First-principles data

## tetragonal FrNa2SbS4 (I-42m)
r2SCAN+rVV10 results
splitting of the top two valence bands: 0.00 eV

## orthorhombic BaAu2SiSe4 (I222)
r2SCAN+rVV10 results
splitting of the top two valence bands: 1.09 eV

## orthorhombic Na4SnO4 (Cmcm)
r²SCAN results
splitting of the top two valence bands: 0.03 eV

## hexagonal SnBr2 (P63/m)
r2SCAN+rVV10 results
splitting of the top two valence bands: 0.00 eV

## tetragonal AlTiVO6 (P42nm)
r²SCAN results
splitting of the top two valence bands: 0.22 eV

## monoclinic K2Mo2O7 (C2/m)
r²SCAN results
splitting of the top two valence bands: 0.00 eV

## tetragonal LiInBr4 (P-42c)
r2SCAN+rVV10 results
splitting of the top two valence bands: 0.00 eV

## triclinic C17H13F4NO (P-1)
r2SCAN+rVV10 results
splitting of the top two valence bands: 0.12 eV